Simulation summary

WC gives C1 Ge3 Si2 in P3m1, #156 an electronic DOS in a window of about ±0.4 eV centered on the Fermi energy of 0.134 states/eV per atom.
HISS gives As3 Cl3 S2 Se1 in P1, #1 (P1 order with 53% unlike pairs) a calculated band gap Eg of 2.5 eV.
HSE06 gives Ca6SnSiO2 in P4/mmm (-2.4% biaxial strain in the (110) plane) a calculated band gap Eg of 0.2 eV.
r2SCAN gives NbMoCo6 in P4/mmm a net magnetization of 0.7 μB per atom.
r2SCAN gives Si5C in P2/m (-2.25% biaxial strain in the (001) plane) an electronic DOS in a window of about ±0.4 eV centered on the Fermi energy of 0.094 states/eV per atom.
r²SCAN+D4 predicts that Al7 As2 P1 Sb4 in R3m, #160 (at 2 GPa) has a volume of 25 A^3/atom.
HSE06 predicts that Al1 Cr1 F6 in Fm3̄m, #225 has a volume of 13 A^3/atom.
r2SCAN predicts that Co7 Ta2 in C2/m, #12 (on the lattice of Hf2Co7) has an electronic DOS in a window of about ±0.2 eV centered on the Fermi energy of 0.943 states/eV per atom, a DOS spin polarization near EF of -43.90 % and a highest spin magnetic moment among all atomic sites of 1.808 Bohr magnetons.